Simulation summary

RbCrCl3 in C2/c, (100) surface, 12.0 Å film / r2SCAN (remark: not the ground state) / VBM depth below vacuum: 3.91 eV